Simulation summary

full matrix elements in PBEsol, on HSE06's bands predicts that Ag2InGaO4 [P-3m1] (carriers: electrons) has a μn computed using full matrix elements of 310 cm²/(V s).
BSE on r2SCAN gives ordered Al2CSe0.5S0.5 [I-4, tetragonal] a linear dichroism at the C 1s absorption edge of 1.50 Mb and an energy of the first C K-edge peak below the conduction band minimum (BSE) of -2.4 eV.
r2SCAN+U predicts that CeNi(BO3)2 [R-3, rhombohedral] has a maximum local moment m_max of 1.72 Bohr magnetons, a μ0M of 0.00 T and an energetic preference for ferromagnetism over the lowest-lying alternative ordering of -1 meV per magnetic atom.
r2SCAN+rVV10 gives KAgZrTe3 [P2_1/m, monoclinic] a lattice thermal conductivity κa at 300 K from r2SCAN BTE calculations of 0.56 W/m-K, a component of the lattice thermal conductivity tensor along b at 300 K (DFT-r2SCAN, BTE) of 1.76 W/m-K, a κph ∥ c (300 K, BTE, r2SCAN) of 0.78 W/m-K, a Λ50 at 300 K (phonon BTE, r2SCAN) of 18.3 nm, a r2SCAN-BTE orientationally averaged lattice thermal conductivity at 300 K in the isotopically pure limit of 1.09 W/m-K and a fractional four-phonon contribution to the inverse lifetime of heat-carrying phonons at 300 K from Boltzmann transport theory at the r2SCAN level of 9.5 %.